First-principles data

TlInSe (space group C2/m, No. 12), +1% biaxial strain in the (001) plane | r2SCAN | volume per atom: 31 Å³ per atom
BaRh₃Zn₂ (space group P6/mmm, No. 191), -2.4% biaxial strain in the (0001) plane | r2SCAN | computed band-gap energy: 0.0 eV
Mg₃SnZn₃O₇ (space group R3m, No. 160) | r2SCAN | ΔHf: -2.0 eV per atom
V₆NiPd (space group Pm-3, No. 200) | AM05 | electronic density of states near the Fermi level (within about 0.2 eV): 1.535 states/eV per atom